{"compound": "Sr2YCu2NbO8", "space_group": "P4/mmm", "method": "r2SCAN", "shear modulus [GPa]": 78.3, "Young's modulus [GPa]": 200, "Poisson ratio": 0.28, "density [g/cm³]": 5.83, "hydrostatic bulk modulus [GPa]": 141, "universal anisotropy index": 0.95}
{"compound": "scandium nickel phosphide (Sc₂NiP₂)", "space_group": "P6₃/mmc, No. 194", "method": "r2SCAN", "shear modulus [GPa]": 62.9, "Young's modulus [GPa]": 162, "Poisson ratio": 0.29, "density [g/cm³]": 4.29, "hydrostatic bulk modulus [GPa]": 123, "universal anisotropy index": 0.26}
{"compound": "Zn2CrSbO6", "space_group": "P21/m", "method": "r²SCAN+U", "shear modulus [GPa]": 97.4, "Young's modulus [GPa]": 252, "Poisson ratio": 0.29, "density [g/cm³]": 6.49, "hydrostatic bulk modulus [GPa]": 202, "universal anisotropy index": 0.11}
{"compound": "Ti2TaP", "space_group": "Cmcm", "method": "r2SCAN", "shear modulus [GPa]": 96.3, "Young's modulus [GPa]": 246, "Poisson ratio": 0.28, "density [g/cm³]": 8.27, "hydrostatic bulk modulus [GPa]": 182, "universal anisotropy index": 0.13}
{"compound": "Cu₃TaTeSe₃", "space_group": "R3m, No. 160", "method": "r2SCAN", "shear modulus [GPa]": 24.5, "Young's modulus [GPa]": 60.3, "Poisson ratio": 0.23, "density [g/cm³]": 6.45, "hydrostatic bulk modulus [GPa]": 37.3, "universal anisotropy index": 0.12}
{"compound": "Ca3BiTe", "space_group": "Cmce", "method": "r²SCAN+rVV10", "shear modulus [GPa]": 24.5, "Young's modulus [GPa]": 60.0, "Poisson ratio": 0.22, "density [g/cm³]": 4.66, "hydrostatic bulk modulus [GPa]": 35.5, "universal anisotropy index": 0.34}
{"compound": "Y₂CrSbO₇", "space_group": "Imma, No. 74", "method": "r²SCAN+U", "shear modulus [GPa]": 112, "Young's modulus [GPa]": 281, "Poisson ratio": 0.26, "density [g/cm³]": 5.82, "hydrostatic bulk modulus [GPa]": 193, "universal anisotropy index": 0.00}
{"compound": "W2RuIr9", "space_group": "P4/mmm", "method": "r2SCAN", "shear modulus [GPa]": 230, "Young's modulus [GPa]": 566, "Poisson ratio": 0.23, "density [g/cm³]": 21.2, "hydrostatic bulk modulus [GPa]": 353, "universal anisotropy index": 0.19}
{"compound": "palladium platinum silicide (PdPt₃Si₄)", "space_group": "Pm, No. 6", "method": "r2SCAN", "shear modulus [GPa]": 74.9, "Young's modulus [GPa]": 197, "Poisson ratio": 0.32, "density [g/cm³]": 11.1, "hydrostatic bulk modulus [GPa]": 180, "universal anisotropy index": 0.32}
{"compound": "titanium ruthenium silicide (Ti₆RuSi₂)", "space_group": "P6̄2m, No. 189", "method": "r2SCAN", "shear modulus [GPa]": 72.4, "Young's modulus [GPa]": 186, "Poisson ratio": 0.29, "density [g/cm³]": 5.23, "hydrostatic bulk modulus [GPa]": 144, "universal anisotropy index": 0.16}
{"compound": "Mn₇SiO₁₂", "space_group": "I4₁/acd, No. 142", "method": "r²SCAN+U", "shear modulus [GPa]": 66.4, "Young's modulus [GPa]": 178, "Poisson ratio": 0.34, "density [g/cm³]": 4.77, "hydrostatic bulk modulus [GPa]": 183, "universal anisotropy index": 0.29, "observed": "density 4.8 g/cm³ (braunite)"}
{"compound": "C₄H₁₈Cl₆Hg₃N₂O₂S₂", "space_group": "P1̄, No. 2", "method": "r²SCAN+rVV10", "shear modulus [GPa]": 9.6, "Young's modulus [GPa]": 25.5, "Poisson ratio": 0.33, "density [g/cm³]": 3.63, "hydrostatic bulk modulus [GPa]": 23.7, "universal anisotropy index": 1.2}
{"compound": "lutetium osmium germanide (Lu₄Os₇Ge₆)", "space_group": "Im3̄m, No. 229", "method": "r2SCAN", "shear modulus [GPa]": 94.7, "Young's modulus [GPa]": 243, "Poisson ratio": 0.28, "density [g/cm³]": 14.6, "hydrostatic bulk modulus [GPa]": 188, "universal anisotropy index": 0.02}
{"compound": "intermetallic TiRh₃Zn₂", "space_group": "Cmmm, No. 65", "method": "r2SCAN", "shear modulus [GPa]": 85.9, "Young's modulus [GPa]": 226, "Poisson ratio": 0.32, "density [g/cm³]": 9.88, "hydrostatic bulk modulus [GPa]": 204, "universal anisotropy index": 0.24}
{"compound": "iron nickel phosphide (FeNiP₄)", "space_group": "P2/m, No. 10", "method": "r2SCAN", "shear modulus [GPa]": 123, "Young's modulus [GPa]": 295, "Poisson ratio": 0.20, "density [g/cm³]": 4.98, "hydrostatic bulk modulus [GPa]": 155, "universal anisotropy index": 1.2}
{"compound": "ZrTi4Ir", "space_group": "C2/m", "method": "r2SCAN", "shear modulus [GPa]": 65.7, "Young's modulus [GPa]": 170, "Poisson ratio": 0.29, "density [g/cm³]": 7.60, "hydrostatic bulk modulus [GPa]": 134, "universal anisotropy index": 0.16}